VMoO5(OH) in P1 was studied in r2SCAN, static, by perturbation theory, where its static powder SHG coefficient equals 31.85 pm/V and its maximum static nonlinear optical coefficient d over all directions for parallel polarisations equals 47.16 pm/V. Within r2SCAN, static, by perturbation theory, LiSi2N3 in Cmc21 is found to have a static powder SHG coefficient of 0.97 pm/V and a maximum static nonlinear optical coefficient d over all directions for parallel polarisations of 1.52 pm/V.